monolayer α-In2Se3-type Ga2Se2Te whose planes run Se, Ga, Se, Ga, Te from the bottom (the polar form is the one with its fourfold metal below, in a form with sixfold metals and the middle anion centred (AbCaB), on its own relaxed lattice) was studied in DFT (LDA) (remark: not checked against measurements; rough, as the gap is nearly or fully closed; the gap closes away from the polar form, so it's sensitive to the k-mesh), where its relative energy (polar phase set to zero) equals 189.00 meV per 5-atom cell.

Within TASK on r2SCAN geometries, GaAlAs2 (P-4m2) with Zn on 3.12% of the Al sites (3.4×10²⁰ cm⁻³) (ordered alloy, periodic array of neutral dopants, at the undoped r2SCAN lattice, no spin-orbit coupling) (remark: not checked against measurements) is found to have a VBM shift upon doping, with host-core alignment of 0.080 eV, a VBM spectral weight of 93 %, a VBM weight on Zn of 2.1 %, an energy shift of the bottom of the conduction band on doping, with the cores of the host atoms lined up of 0.031 eV, a fraction of spectral weight preserved at the conduction band edge of 99 % and a fraction of the conduction band edge state on zinc of 0.1 %.

Within DFT (r2SCAN), N_O near the a-HfO2/a-InGa3Zn2O8 interface (1.5 Å into the amorphous InGa3Zn2O8 from interface 1, at a site bonded to 2 Ga + 1 Hf) (remark: one site in one model; a nearby site is lower; a lower state of another sort isn't counted; includes a wider rearrangement of the stack; not converged with the cell's size; an unsure charge correction; its depth differs with its charge; the same calculation in HSE06 missed its lab check) is found to have an effective electron correlation energy, U_eff, of the defect in charge state +4 of 0.32 eV and an effective electron correlation energy, U_eff, of the defect in charge state +3 of 0.21 eV.

Within PBE0-D3(BJ)//ωB97X-D3(BJ), the gas-phase protolysis Ti(N(CH3)2)3Cp + CH3OH → Ti(N(CH3)2)2(CH3O)Cp + HN(CH3)2 (remark: the same calculation in ωB97M-V missed its lab check on activation energies) is found to have a singlet TS enthalpy relative to isolated reactants (T = 298 K) of 14.9 kJ mol⁻¹.

An O atom (bonded to 3 In and 1 Zn at 2.00 to 2.31 Å) in amorphous In-Zn oxide (In:Zn = 1:1) (defect-free, quenched sample 6) was studied in r2SCAN with semicore states (remark: such values missed their lab check; a learned potential made the glass; the sign means little, as η is near 1), where its ¹⁷O QCC (C_Q) equals -2.90 MHz.

Within DFT (r2SCAN), an added nitrogen atom in amorphous Ta75Si25 (in one cell, at the highest saddle of the easiest endless path, with nearby atoms Si 1.82, Ta 2.12, Ta 2.14, Ta 2.36, Ta 2.44, Ta 2.65 Å away) (remark: a learned potential made the glass) is found to have a Bader charge QB of nitrogen of -1.88 e, an estimated nitrogen partial volume v_N of 4.3 Å^3 and a maximum host-atom displacement (Si atom) of 0.77 Å.

Within DFT (PBEsol), a single Co adatom at an A step (with a square microfacet) of Pd(111) (remark: the same calculation in r2SCAN+rVV10 missed its lab check on metal adatoms; one such structure, met by chance) is found to have an E_ads relative to the isolated atom, incorporated or surface-restructured configuration of -5.173 eV.

Within RPBE + transition-state theory with a kT/h prefactor, a Si dangling bond (backed by one Ge, one O and one Si) near the interface of HfO2/SiO2 on Si0.75Ge0.25(001) strained to Si (0.6 Å into the Si0.75Ge0.25 from interface 1, the upper (001) face of Si0.75Ge0.25 against SiO2, total charge 0, reaction: Si-H + H2S → Si-SH + H2) (remark: one path at one site in one model; an end point may not be fully relaxed; the reactants have a lower arrangement; not checked against measurements) is found to have a log10 of the ZPE-corrected forward rate constant in s⁻¹ at 125 °C of -32.1 and a log10 of the ZPE-corrected forward rate constant in s⁻¹ at 400 °C of -13.5.

The band of the O-H stretch of OH bonded to three Rh (one mode per cell) at the reacting site after the step H2O → OH* + H* (H2O dissociates at a bond to H) on pristine Rh(111) slab (1.0 nm² cell) was studied in rev-vdW-DF2 (remark: not checked against measurements; the product may have lower forms), where its IR intensity per cell with the field normal to the surface equals 40 km/mol.

Within rev-vdW-DF2//r2SCAN+rVV10, the reaction Si-H* + Ta(NtBu)(NEt2)3 → Si-Ta(NtBu)(NEt2)2* + HNEt2 (ligand exchange on a hydrogen-ended surface) on Si(100)-(2×1) with a monolayer of hydrogen (one H on every dimerized Si) (1.18 nm² cell) (remark: not checked against measurements) is found to have a reactant adsorption energy (negative if bound) of -0.97 eV, an energy of reaction ΔEr (reactants and products both separated) of -0.07 eV, an overall reaction energy at the most favourable site found (isolated reactants → isolated products) of -0.48 eV, a pre-desorption reaction energy E_rxn (vs. separated reactants) of -0.50 eV and an energy cost of releasing the product molecule from the surface into the gas phase of 0.43 eV.

Within ωB97M-V/SMD//B3LYP-D4, cleavage of SiH2(SiH3)-H at the Si-H bond by F⁻ in the presence of NH4⁺ in aqueous solution, as a model of silicon (3 further explicit waters, etchant at 1 mol/L, its parts already together, associative path) (remark: this method missed its lab check) is found to have a largest free energy barrier at 25 °C measured from the reactants or any preceding minimum of 92.1 kJ mol⁻¹ and a base-10 logarithm of the per-bond Eyring rate in s⁻¹ at 25 °C and a pre-associated etchant concentration of 1 mol L⁻¹ of -3.3.

The O atom (of those within 4 Å) whose 1s level changes most at an O vacancy holding one H (charge -1; with two electrons trapped on metals) in amorphous In-Ga-O with In:Ga = 1:2 was studied in LAK ΔSCF on r2SCAN geometries (remark: not checked against measurements; a learned potential made the glass; without the cell's charged background, about 0.2 eV higher per unit of positive charge; some sites may ionize in a larger cell; some sites aren't minima in HSE06; some sites include a lasting rearrangement of the glass; most sites are probably less stable than at charge +1), where its O 1s core-level shift (CLS) averaged over 25 sites and referenced to the mean O binding energy in the defect-free film equals -0.25 eV, its O 1s binding energy minus its mean over O atoms in the defect-free film, lowest of 25 sites equals -1.13 eV, its O 1s BE shift vs. the defect-free film's O mean (highest of 25 sites) equals 0.67 eV, its mean O 1s core-level binding-energy shift over the 5 sites bonded to 3 Ga (relative to the O mean in the defect-free film) equals 0.27 eV, its site-averaged oxygen 1s core-electron binding energy shift (ΔCEBE) for the 6 sites bonded to 2 indium and 1 gallium atoms, relative to the oxygen mean in the defect-free film equals -0.85 eV and its site-averaged oxygen 1s core-electron binding energy shift (ΔCEBE) for the 3 sites bonded to 2 indium and 2 gallium atoms, relative to the oxygen mean in the defect-free film equals -0.25 eV.